{"formula": "amorphous SiO2 film surface with an areal OH density of 4.1/nm²", "case": "bis(hexafluoroacetylacetonato)copper adsorbed, slab cell with a surface area of 2.90 nm²", "xc": "r2SCAN+rVV10", "remark": "one patch of a glass that a learned potential made; the slab has a lower form", "dipole moment change per cell upon adsorption (positive end outward = positive) [e Å]": -0.04, "zero-point vibrational energy correction to E_ads [eV]": 0.01, "harmonic entropy change of adsorption, ΔS_ads(250 °C, 1 bar) [J/(mol K)]": -208}
{"formula": "hydroxylated monoclinic ZrO2(-111), with 4.5 bridging OH per nm², carrying the product of O-H* + Ru(EtCp)(dmpd) → O-Ru(EtCp)* + Hdmpd", "case": "H2 adsorbed, slab cell with a surface area of 1.33 nm²", "xc": "r2SCAN+rVV10", "remark": "includes a rearrangement of the surface", "dipole moment change per cell upon adsorption (positive end outward = positive) [e Å]": -0.11, "zero-point vibrational energy correction to E_ads [eV]": 0.10, "harmonic entropy change of adsorption, ΔS_ads(250 °C, 1 bar) [J/(mol K)]": -99}
{"formula": "chlorinated monoclinic HfO2(-111) surface with 2.3 terminal and 6.9 bridging Cl atoms per nm²", "case": "RuO4 adsorbed, slab cell with a surface area of 1.31 nm²", "xc": "r2SCAN+rVV10", "remark": "includes the strain of a crowded layer", "dipole moment change per cell upon adsorption (positive end outward = positive) [e Å]": 0.02, "zero-point vibrational energy correction to E_ads [eV]": 0.01, "harmonic entropy change of adsorption, ΔS_ads(250 °C, 1 bar) [J/(mol K)]": -134}
{"formula": "clean TiN (100) facet", "case": "dimethylbis(methylcyclopentadienyl)hafnium adsorbed, slab cell with a surface area of 1.78 nm²", "xc": "r2SCAN+rVV10", "dipole moment change per cell upon adsorption (positive end outward = positive) [e Å]": 0.53, "work-function shift on adsorption [eV]": -0.55, "zero-point vibrational energy correction to E_ads [eV]": 0.02, "harmonic entropy change of adsorption, ΔS_ads(250 °C, 1 bar) [J/(mol K)]": -196}
{"formula": "Si(100)-(2×1), with one Cl on each dimer atom", "case": "methoxo(methyl)bis(methylcyclopentadienyl)hafnium adsorbed, 1.18 nm² cell", "xc": "r2SCAN+rVV10", "dipole moment change per cell upon adsorption (positive end outward = positive) [e Å]": 0.21, "zero-point vibrational energy correction to E_ads [eV]": 0.02, "harmonic entropy change of adsorption, ΔS_ads(250 °C, 1 bar) [J/(mol K)]": -203}
{"formula": "bare cubic TaN(100), distorted", "case": "(cyclopentadienyl)trimethoxohafnium adsorbed, 1.54 nm² cell", "xc": "r2SCAN+rVV10", "remark": "the ideal slab's distortion is peculiar to this cell", "dipole moment change per cell upon adsorption (positive end outward = positive) [e Å]": 0.21, "work-function shift on adsorption [eV]": -0.37, "zero-point vibrational energy correction to E_ads [eV]": 0.11, "harmonic entropy change of adsorption, ΔS_ads(250 °C, 1 bar) [J/(mol K)]": -300}
{"formula": "β-Si3N4(0001) (surface coverage per nm²: 6.0 Cl, 6.0 NH)", "case": "tricarbonyl(2,3-dimethylbutadiene)ruthenium adsorbed, slab cell with a surface area of 1.50 nm²", "xc": "r2SCAN+rVV10", "dipole moment change per cell upon adsorption (positive end outward = positive) [e Å]": -0.05, "zero-point vibrational energy correction to E_ads [eV]": 0.01, "harmonic entropy change of adsorption, ΔS_ads(250 °C, 1 bar) [J/(mol K)]": -189}
{"formula": "clean (110) surface of tungsten", "case": "H2O adsorbed on a full inhibitor layer of trimethylamine (bound by NMe3 → C3H8N* + ½ H2; 3.4 per nm²), slab cell with a surface area of 1.48 nm²", "xc": "r2SCAN+rVV10", "dipole moment change per cell upon adsorption (positive end outward = positive) [e Å]": -0.12, "work-function shift on adsorption [eV]": 0.14, "zero-point vibrational energy correction to E_ads [eV]": 0.05}
{"formula": "AlN(0001), with NH2 on three in four of the top Al atoms and NH3 on the rest, carrying the product of Ru(chd)(CO)3 → Ru(chd)(CO)2* + CO", "case": "H2 adsorbed, 1.00 nm² cell", "xc": "r2SCAN+rVV10", "remark": "the polar slab has an unscreened field", "dipole moment change per cell upon adsorption (positive end outward = positive) [e Å]": 0.41, "zero-point vibrational energy correction to E_ads [eV]": 0.17, "harmonic entropy change of adsorption, ΔS_ads(250 °C, 1 bar) [J/(mol K)]": -123}